| formula | symmetry | system | functional | remark | result |
|---|---|---|---|---|---|
| amorphous Al2O3 on amorphous InGaZnO4 | - | Al atom (bonded to 3 O at 1.68 to 1.74 Å and 1 S at 2.21 Å; bonded to the added S; 2.2 Å into the amorphous Al2O3 from the interface) at an O vacancy with added S (charge 0; 0.3 Å into the amorphous Al2O3 from the interface) in a stack | r2SCAN ΔSCF on HSE06 geometries | atoms' shifts narrowly missed their lab check; one small model of the interface; includes a wider rearrangement of the stack; the frozen core made Al's shifts 12% off in test molecules | Al 2p BE shift vs. the same atom without the defect -0.33 eV |
| amorphous Al₂O₃ sandwiched between TiN(001) electrodes with 5.2 additional O atoms/nm² | - | Al atom (bonded to 3 O at 1.75 to 1.86 Å and 1 N at 1.83 Å; bonded to the added N; 2.9 Å into the amorphous Al2O3 from the electrode's outer plane) at N on O's site (1.9 Å into the amorphous Al2O3 from the electrode's outer plane) in a stack | r2SCAN ΔSCF | atoms' shifts narrowly missed their lab check; one small model of the interface; the stack has a lower, rebuilt form; the shift's zero is unsure by a few tenths of an eV; the frozen core made Al's shifts 12% off in test molecules | Al 2p core-level shift (CLS) referenced to the average binding energy 3 to 5.5 Å from the metal in amorphous Al₂O₃ with the defect absent -0.83 eV |
| SiO₂ on polar Al₀.₂₅Ga₀.₇₅N surfaces | - | Al atom (bonded to 4 N at 1.89 to 1.92 Å; 5.6 Å from the defect's centre; 3.9 Å into the Al0.25Ga0.75N from the interface at the N face (000-1) of Al0.25Ga0.75N) at interstitial H (charge +1; 5.1 Å into the Al0.25Ga0.75N from the interface at the N face (000-1) of Al0.25Ga0.75N) in a stack | HSE06 ΔSCF | atoms' shifts narrowly missed their lab check; one small model of the interface; the frozen core made Al's shifts 12% off in test molecules; not converged with the cell's size | Al 2p BE shift vs. the same atom without the defect 0.15 eV |
| amorphous Al2O3 on amorphous In3GaZn2O8 | - | Al atom (bonded to 1 F at 1.73 Å and 3 O at 1.77 to 1.80 Å; bonded to the added F; 1.3 Å into the amorphous Al2O3 from the interface) at an O vacancy with added H and F (charge +2; 1.5 Å into the amorphous Al2O3 from the interface) in a stack | PBEsol ΔSCF on HSE06 geometries | atoms' shifts narrowly missed their lab check; one small model of the interface; includes a wider rearrangement of the stack; the frozen core made Al's shifts 12% off in test molecules | Al 2p BE shift vs. the same atom without the defect 0.67 eV; initial-state component of the Al 2p CLS vs. the same atom in the defect-free cell 0.58 eV; screening part of the defect-induced Al 2p core-level shift (same atom, with vs. without the defect) 0.09 eV |
| Al₂O₃/Si(001) interface | - | Al atom (bonded to 3 O at 1.73 to 1.84 Å and 1 Al at 2.46 Å; 1.6 Å from the defect's centre; 7.2 Å into the amorphous Al2O3 from the other interface) at an O vacancy (charge 0; 6.7 Å into the amorphous Al2O3 from the interface) in a stack | HSE06 ΔSCF | atoms' shifts narrowly missed their lab check; one small model of the interface; includes a wider rearrangement of the stack; the frozen core made Al's shifts 12% off in test molecules | ΔBE(Al 2p) vs. the interior mean of defect-free amorphous Al₂O₃ -1.56 eV |
| a-HfO₂ between two Ti₃AlC(001) contacts | - | Al atom (bonded to 1 O at 1.82 Å and 8 Ti at 2.70 to 3.16 Å; bonded to the added O; in the electrode's outer plane) at interstitial O (1.8 Å into the amorphous HfO2 from the electrode's outer plane) in a stack | r2SCAN ΔSCF | atoms' shifts narrowly missed their lab check; one small model of the interface; the stack's own moments are left out; the frozen core made Al's shifts 12% off in test molecules | Al 2p BE shift vs. the same atom without the defect 0.77 eV |
| alpha-quartz SiO2 | P3221 | Al on Si's site next to interstitial K, charge 0, atom: Al with 4 O at 1.70 to 1.77 Å, part of the defect | r2SCAN ΔSCF | such values missed their lab check, which had only other elements | Al 2p BE shift referenced to the aluminum-on-silicon defect with charge -1 1.25 eV; Al 2p initial-state CLS vs. Al_Si (q = -1) 1.26 eV; final-state screening term in ΔEB(Al 2p) relative to Al_Si(q = -1) -0.01 eV |
| cubic Y2O3 | Ia-3 | Al on Y's site next to a vacancy of O, charge +2, on the Y site with 6 O at 2.25 to 2.33 Å, atom: Al with 4 O at 1.82 to 1.85 Å, part of the defect | PBEsol ΔSCF on r2SCAN geometries | such values missed their lab check, which had only other elements | Al 2p BE shift referenced to the aluminum-on-yttrium defect with charge 0 0.43 eV |
| amorphous Al2O3 on amorphous InGa3Zn2O8 | - | Al atom (bonded to 4 O at 1.74 to 1.81 Å; 2.2 Å from the defect's centre; 0.2 Å into the amorphous InGa3Zn2O8 from the interface) at an O vacancy (charge +2; 0.2 Å into the amorphous InGa3Zn2O8 from the interface) in a stack | r2SCAN ΔSCF on HSE06 geometries | atoms' shifts narrowly missed their lab check; one small model of the interface; includes a wider rearrangement of the stack; the frozen core made Al's shifts 12% off in test molecules; includes this model's interface dipole | ΔBE(Al 2p) vs. the interior mean of defect-free amorphous Al₂O₃ 0.26 eV |
| amorphous Al₂O₃ on cubic bixbyite In₂O₃(001) | - | Al atom (bonded to 5 O at 1.74 to 2.03 Å; 3.8 Å from the defect's centre; 1.4 Å into the amorphous Al2O3 from the interface) at an O vacancy with 2 N in place of 2 O beside it (charge +4; 0.9 Å into the amorphous Al2O3 from the interface) in a stack | r2SCAN ΔSCF on HSE06 geometries | atoms' shifts narrowly missed their lab check; one small model of the interface; includes a wider rearrangement of the stack; atoms move off their sites; the frozen core made Al's shifts 12% off in test molecules | ΔBE(Al 2p) vs. the interior mean of defect-free amorphous Al₂O₃ 0.20 eV |
| non-crystalline Al₂O₃ layer over a non-crystalline InGaZn₄O₇ underlayer | - | Al atom (bonded to 3 O at 1.77 to 1.79 Å and 1 N at 1.78 Å; bonded to the added N; 5.1 Å into the amorphous Al2O3 from the interface) at an O vacancy with added N (charge -1; 5.3 Å into the amorphous Al2O3 from the interface) in a stack | r2SCAN ΔSCF on HSE06 geometries | atoms' shifts narrowly missed their lab check; one small model of the interface; the frozen core made Al's shifts 12% off in test molecules | ΔBE(Al 2p) vs. the interior mean of defect-free amorphous Al₂O₃ -1.10 eV |
| amorphous Al2O3 on β-Ga2O3(-201) | - | Al atom (bonded to 4 O at 1.75 to 1.87 Å; 2.4 Å from the defect's centre; 0.1 Å into the amorphous Al2O3 from the interface) at an O vacancy with added H (charge +3; 1.6 Å into the amorphous Al2O3 from the interface) in a stack | r2SCAN ΔSCF on HSE06 geometries | atoms' shifts narrowly missed their lab check; one small model of the interface; the glass has partly ordered; includes a wider rearrangement of the stack; atoms move off their sites; the passivant doesn't stay bonded at the defect; the frozen core made Al's shifts 12% off in test molecules | Al 2p BE shift vs. the same atom without the defect 0.83 eV |
| hexagonal lanthanum oxide | P3̄m1 | complex of an Al-for-La substitution and an Al-for-La substitution, charge 0, atom: Al with 4 O at 1.77 to 1.86 Å and 1 Al at 2.65 Å, part of the defect | HSE06 ΔSCF on r2SCAN geometries | such values missed their lab check, which had only other elements | Al 2p BE shift referenced to the aluminum-on-lanthanum defect with charge 0 0.39 eV |
| wurtzite GaN | P63mc | Al on Ga's site next to F on N's site, charge 0, atom: Al with 1 F at 1.75 Å and 3 N at 1.85 to 1.86 Å, part of the defect | PBEsol ΔSCF on r2SCAN geometries | such values missed their lab check, which had only other elements | Al 2p BE shift referenced to the aluminum-on-gallium defect with charge 0 0.53 eV |
| wurtzite aluminum nitride | - | complex of a Ca-for-Al substitution and a C-for-N substitution, charge 0, atom: Al with 3 N at 1.86 to 1.88 Å and 1 C at 1.94 Å, 1.9 Å from the defect | PBEsol ΔSCF on r2SCAN geometries | such values missed their lab check, which had only other elements | Al 2p XPS chemical shift relative to the defect-free host -0.31 eV |
| orthorhombic Hf0.5Zr0.5O2(100) on amorphous Al2O3 | - | Al atom (bonded to 5 O at 1.80 to 1.90 Å; 2.3 Å from the defect's centre; 0.8 Å into the amorphous Al2O3 from the interface) at an O vacancy (charge 0; at the interface) in a stack | HSE06 ΔSCF | atoms' shifts narrowly missed their lab check; one small model of the interface; the alloy is an ordered stand-in; the frozen core made Al's shifts 12% off in test molecules | ΔBE(Al 2p) vs. the interior mean of defect-free amorphous Al₂O₃ -0.66 eV |
| Al₂O₃/GaN(0001) | - | Al atom (bonded to 4 O at 1.76 to 1.86 Å; 2.1 Å from the defect's centre; 2.2 Å into the amorphous Al2O3 from the interface at the Ga face (0001) of GaN) at an O vacancy with added 2 H (charge +2; 0.9 Å into the amorphous Al2O3 from the interface at the Ga face (0001) of GaN) in a stack | PBEsol ΔSCF on HSE06 geometries | atoms' shifts narrowly missed their lab check; one small model of the interface; the glass has partly ordered; the frozen core made Al's shifts 12% off in test molecules | Al 2p BE shift vs. the same atom without the defect 1.42 eV; initial-state component of the Al 2p CLS vs. the same atom in the defect-free cell 1.49 eV; screening part of the defect-induced Al 2p core-level shift (same atom, with vs. without the defect) -0.07 eV |
| monoclinic hafnium oxide | - | complex of an In-for-Hf substitution and an Al-for-Hf substitution, charge -2, atom: Al with 6 O at 1.85 to 2.12 Å, part of the defect | HSE06 ΔSCF on r2SCAN geometries | such values missed their lab check, which had only other elements | Al 2p BE shift referenced to the aluminum-on-hafnium defect with charge -1 -0.41 eV |
| Al2O3 on cation-terminated In0.5Ga0.5As(001) | - | Al atom (bonded to 4 O at 1.71 to 1.81 Å; 1.9 Å from the defect's centre; 1.9 Å into the amorphous Al2O3 from the interface) at an O vacancy (charge +2; at the interface) in a stack | PBEsol ΔSCF on HSE06 geometries | atoms' shifts narrowly missed their lab check; one small model of the interface; the alloy is an ordered stand-in; the frozen core made Al's shifts 12% off in test molecules | Al 2p BE shift vs. the same atom without the defect 0.99 eV; initial-state component of the Al 2p CLS vs. the same atom in the defect-free cell 0.94 eV; screening part of the defect-induced Al 2p core-level shift (same atom, with vs. without the defect) 0.05 eV |
| monoclinic zirconia | - | complex of a Sr-for-Zr substitution and an Al-for-Zr substitution, charge -3, atom: Al with 6 O at 1.81 to 2.17 Å, part of the defect | HSE06 ΔSCF on r2SCAN geometries | such values missed their lab check, which had only other elements | Al 2p BE shift referenced to the aluminum-on-zirconium defect with charge -1 -0.65 eV |
| non-crystalline HfO₂ layer over a non-crystalline Al₂O₃ underlayer | - | Al atom (bonded to 4 O at 1.81 to 2.06 Å; 1.7 Å from the defect's centre; at the interface) at an O vacancy (charge -2; 0.5 Å into the amorphous HfO2 from the interface) in a stack | PBEsol ΔSCF on HSE06 geometries | atoms' shifts narrowly missed their lab check; one small model of the interface; includes a wider rearrangement of the stack; the frozen core made Al's shifts 12% off in test molecules | Al 2p BE shift vs. the same atom without the defect -1.16 eV; initial-state component of the Al 2p CLS vs. the same atom in the defect-free cell -0.44 eV; screening part of the defect-induced Al 2p core-level shift (same atom, with vs. without the defect) -0.72 eV |